DFT results

Within r²SCAN+rVV10, C10H12O4S (No. 4) is found to have a d_NN(C–H) of 1.08 Å, a d_NN(C–O) of 1.21 Å, a NN C–C separation of 1.39 Å and a d_NN(O–S) of 1.45 Å. Au3ScSn4Sr2 (No. 115) was studied in DFT-r2SCAN, where its average QTAIM charge of Sr equals 1.44 e, its average QTAIM charge of Sc equals 1.51 e, its average QTAIM charge of Au equals -1.14 e and its average QTAIM charge of Sn equals -0.24 e. DyGePd (No. 59) was studied in DFT-r2SCAN, where its number of 4p electrons per germanium atom in filled states equals 3.0 and its mean energy of the filled germanium 4p states measured from the Fermi level equals -2.96 eV. MgSnZr (No. 62) was studied in DFT-r2SCAN, where its average QTAIM charge of Mg equals 1.51 e, its average QTAIM charge of Zr equals 1.06 e and its average QTAIM charge of Sn equals -2.56 e. KMnF4·H2O (C2/c) was studied in r²SCAN+U, where its formation energy per atom equals -2.34 eV per atom. Within DFT-r2SCAN, CaSe5Y4 (No. 166) is found to have an imaginary part of the interband dielectric function at 3 eV of 1.0 and an imaginary part of the interband dielectric function at 5 eV of 6.6. AuCu2F8 (No. 12) was studied in r²SCAN+rVV10, where its magnetic moment per atom equals 0.09 Bohr magnetons per atom. O9V2Zn4 (No. 4) was studied in DFT-r2SCAN, where its elastic stiffness constant C46 equals -1.5 GPa.